Calculated properties

- β-Si3N4 (P6_3/m), substitutional Zn impurity at the Si site (Zn_Si), neutral charge state, spin moment 2 μB, defect density 1×10²⁰ cm⁻³, orientationally averaged: PBEsol (partly with r²SCAN force constants) + T-matrix and Boltzmann transport (remark: the same calculation in r2SCAN missed its lab check; leaves out scattering by the defect's spin or reorientation; may not be converged in the phonon mesh; this method makes the pure crystal's conductivity far too high; the force constants are rough; sensitive to a small gap between the defect's levels) added thermal resistivity at 300 K 13 m K/kW